Calculated properties

crystal; space group; system; method; remark; result
amorphous Al₂O₃ surface at a coverage of 7.2 OH per nm²; -; F atom (bonded to Al of the surface) of reacted XeF2 (split into Xe (with no bond to the surface) and 2 × F (on Al)), coverage 0.90 per nm²; r2SCAN ΔSCF on r2SCAN+rVV10 geometries; "not checked against measurements; one small patch, and a learned potential made the glass; the surface is metastable, as it has a lower form; other products may be lower"; "F 1s core-level shift (CLS) from the line of F bound to Xe in gas-phase XeF₂ -1.50 eV; initial-state term of ΔE_B(F 1s) relative to F attached to Xe in XeF₂ gas -1.87 eV; final-state contribution to the F 1s core-level shift relative to F bonded to Xe in gas-phase XeF₂ 0.37 eV"
isolated Bi atom on a single MoS₂ layer; -; -; transition-state theory on PBEsol with r2SCAN+rVV10's prefactor; "the same calculation in r2SCAN+rVV10 missed its lab check on barriers; the program warned about an electronic state; only a scale, as the barrier is under 3 kT"; "adatom hop rate per path along the easy diffusion direction at 25 °C 5.1e+10 s⁻¹; adatom hop rate per path along the easy diffusion direction at 100 °C 8.1e+10 s⁻¹; adatom hop rate per path along the easy diffusion direction at 250 °C 1.4e+11 s⁻¹; adatom hop rate per path along the easy diffusion direction at 400 °C 1.8e+11 s⁻¹"
hexagonal lanthanum oxide; P3̄m1, trigonal; C_La defect, in its lowest form at each charge; DFT-r2SCAN; "the same atoms are lower as another defect; not checked against measurements"; "(3-/1+) level relative to the valence band maximum 3.24 eV; pressure coefficient of ε(+1/-3) − E_V 28 meV/GPa; pressure coefficient of E_C − ε(+1/-3) -26 meV/GPa"
fluorinated wurtzite ZnO(10-10), with 11.9 F per nm²; -; reaction Zn(OCH3)* + F* → Zn vacancy + ZnF(OCH3)(g) at a top Zn atom (originally bonded to 4 F and 1 O), 1.34 nm² cell; ωB97M-V//r2SCAN+rVV10; "not checked against measurements; the surface is metastable, as it has a lower form"; desorption energy (E_des) of the etch product 3.13 eV
Mo; Im-3m; free-standing 1.78 nm thick (110) film, 8 atomic layers; DFT-r2SCAN; not checked against measurements; "energy per atom relative to the bulk crystal at 0 K 0.334 eV atom⁻¹; excess energy per unit nominal surface area at 0 K 3.04 J m⁻²"
wurtzite AlN with Mg on 25% of the cation sites and Ta on 12.5% of the cation sites; -; (0001) film at +2% biaxial strain, one quasi-random Al30Mg12Ta6N48 cell, lowest unconstrained path found for polarization reversal in 48 formula units; DFT (LDA); not checked against measurements; polarization switching barrier 51.9 meV per formula unit
interstitial Cl in amorphous In-Ga-Zn oxide (In:Ga:Zn = 2:1:1); -; mean over sites, Fermi level at the conduction band minimum, against ½Cl2; HSE06 (relaxed in HSE06); "a learned potential made the glass; not checked against measurements"; formation energy at charge -1 -0.74 eV
TS of the protolysis TaI₅(g) + CH₃OH(g) → Ta(CH₃O)I₄(g) + HI(g); -; singlet path; ωB97X-D3(BJ); -; "incipient H–I bond distance 1.74 Å; H–I Mayer bond order (forming bond) 0.72"
reaction AlH3(N(CH3)3)* → AlH2(N(CH3)3)* + H* on Al/Ni-terminated NiAl(110) precovered with 6.4 Cl per nm²; -; 0.94 nm² cell; rev-vdW-DF2; "this method missed its lab check on clean surfaces' barriers; the layer rearranges into a higher form than its reference, and a lower one may exist; the search may have missed a lower arrangement of the layer"; "intrinsic activation energy of the surface step, from the adsorbed reactant 0.27 eV; apparent activation barrier, referenced to the gas-phase reactant -2.40 eV; change in transition-state energy from the clean surface, with both energies relative to the gas -0.55 eV"
a-In–Ga–Zn–O with cation ratio In:Ga:Zn = 10:1:1; -; "In atom (bonded to 5 O and 1 H; to 5 O without the defect; 2.44 Å from the defect) at interstitial H (charge -1; as H on metal; nearest metals In at 1.9 Å, In at 1.9 Å, In at 2.4 Å, Zn at 2.7 Å and In at 3.0 Å)"; DFT-r2SCAN; "such values missed their lab check, which had only other elements; a learned potential made the glass; usually not the lowest form at this charge"; "¹¹⁵In C_Q 232 MHz; EFG tensor asymmetry 0.47"
an O vacancy near the interface of HfO2/SiO2 on Si0.75Ge0.25(001) strained to Si; -; 0.3 Å into the Si0.75Ge0.25 from interface 1, the upper (001) face of Si0.75Ge0.25 against SiO2, total charge +1, reaction: Si-H-Si → Si-Si + H on a nearby anion; HISS; "one path at one site in one model; the products have a lower arrangement; not checked against measurements"; "reverse energy barrier 1.55 eV; energy change of the reaction (products minus reactants) 0.86 eV"
gas-phase ion-pair formation e⁻ + Hhfac → CF3C(OH)CC(O)CF3⁺ (rearranged) + H⁻ + e⁻; -; parent molecule: hexafluoroacetylacetone (enol); r2SCAN-D4//ωB97X-D3(BJ); not checked against measurements; minimum energy thermochemically required for the reaction at 0 K 13.63 eV
elementary step IrI₂* → IrI* + I* on the Si-terminated (011) surface of IrSi (axes b < a < c); -; -; rev-vdW-DF2; -; "length of the breaking Ir-I bond in the transition state 3.43 Å; magnitude of the TS imaginary frequency with the slab atoms held fixed 32 cm-1; net Bader charge of the adsorbate at the transition state -1.25 e; ZPE difference between transition state and initial state 0.00 eV"
ThSi2-type barium digermanide; I4₁/amd, tetragonal; r2SCAN structure; r2SCAN + SOC + Boltzmann transport with a constant mean free path; the same calculation in r2SCAN missed its lab check; "apparent carrier concentration from the magnitude of the mean Hall coefficient at 295 K 2.35 ×10²² cm⁻³; ratio of Hall mobility to mean free path (in nm) at 295 K 0.820 cm²/(V s)"
amorphous In-Zn oxide (In:Zn = 1:2); -; "O atom (bonded to 1 In and 2 Zn; 3.82 Å from the defect) at interstitial H (charge +1; as a hydroxyl; nearest metals Zn at 2.4 Å, Zn at 2.6 Å, Zn at 2.6 Å, Zn at 2.6 Å and Zn at 2.7 Å)"; LAK on r2SCAN geometries; "such values missed their lab check; a learned potential made the glass; the structure isn't a minimum in HSE06"; C_Q (e²qQ/h) of ¹⁷O 2.73 MHz
non-crystalline GeO₂; -; reaction Ge-O + HF → Ge-F + H-O of one molecule with one Ge-O bond, at one 1.75 Å bond picked as typical, with the attacked Ge bonded to 4 O, and the leaving O to 2 Ge at an angle of 132° to the bond; r2SCAN+rVV10; "a learned potential made the glass; other bonds change too; rough, as the saddle's unstable mode wasn't resolved; the attacked bond doesn't fully break"; ΔZPE‡ relative to the separated gas molecule and glass host 0.02 eV
added Al atom in a-HfSiO₄; -; charge +1, mean over cells; PBEsol on r2SCAN geometries; "not checked against measurements; a learned potential made the glass"; activation barrier for moving 10 Å from the ground-state site 2.44 eV
reaction [Fe(C₆H₄O₂)(H₂O)₄]⁺ + C₆H₄O₂²⁻ ⇌ [Fe(C₆H₄O₂)₂(H₂O)₂]⁻ + 2 H₂O in aqueous solution; -; ligand, in any protonation state: catecholate; r2SCAN-D4/SMD//B3LYP-D4 with 12 explicit outer waters; "the same calculation in ωB97M-V/SMD missed its lab check; the method's mean absolute error on like measurements is 1.9 log units; a ligand is largely a radical, so the oxidation state is only formal"; decadic logarithm of the complexation constant at 25 °C 17.2
ruthenium (Ru); P6₃/mmc, hexagonal; (101̄2)-oriented surface, unreconstructed, terrace ending in a close pair of planes, vicinal to (10-11), second lowest-energy edge termination in PBEsol, whose least coordinated atom is Ru with 7 neighbours; LDA on rescaled PBEsol geometries; not checked against measurements; surface formation energy 3.8 J m⁻²
monoclinic zirconia; -; Cu_Zr defect, charge +2, spin 3/2, about C1 symmetry, nucleus: O with 3 Zr at 2.19 to 2.27 Å, 6.23 Å from the atom with the most spin; PBEsol on HSE06 geometries; "a lower, rearranged state exists; the ground state is unsure"; "¹⁷O hyperfine coupling (A_xx + A_yy + A_zz)/3 -6.47 MHz; oxygen-17 anisotropic hyperfine constant b, defined by A∥ = a + 2b -24.9 MHz; oxygen-17 quadrupole coupling constant (QCC) -8.00 MHz; site spin magnetisation (Voronoi-cell integration) 0.509 electrons"
dried amorphous SiO2, with strained, exposed Si and 1.4 free OH per nm²; -; "reaction PH2(tBu) → PH2* + tBu* (opening one of the surface's Si-O bonds; PH2(tBu) = (tert-butyl)phosphine), 1.45 nm² cell"; r2SCAN+rVV10; "not checked against measurements; one patch of a glass that a learned potential made; the slab has a lower form"; ΔE, separated reactants → adsorbed products, annealed surface -0.79 eV
oxygen-deficient Y-doped rutile TiO₂ (2 Ti-site Y and 1 O vacancy in 8 f.u.); -; lowest arrangement found, (110) film at +2% biaxial strain, space group Imm2, the ideal rutile cell's axes a ≤ b, single domain at 0 K and fixed strain; DFT-PBEsol; "the same calculation in r2SCAN+rVV10 missed its lab check; for one orientation of the dopants; r2SCAN+rVV10 missed a lab check of how strain shifts anatase's soft mode; undoped rutile TiO2 comes out much too soft"; "induced polarization along the film normal at E = 1 MV/cm (softer bias polarity) 1.18 μC cm⁻²; out-of-plane W_st at 1 MV/cm (softer field polarity) 0.59 J/cm³"
Ruddlesden–Popper (RP) compound Ca₃Zr₂O₇; -; (001) film at -2% biaxial strain, space group Cmc21; DFT-PBEsol; not checked against measurements; "strain energy E_strain relative to the zero-stress cell 142.4 meV per formula unit; average in-plane normal stress (positive in tension) -5.6 GPa"
the gas-phase reaction MoCl4(NMe2) → MoCl4 + NMe2; -; -; ωB97M(2)//PBE0-D3(BJ); not checked against measurements; bond dissociation enthalpy at 298 K 193.7 kJ mol⁻¹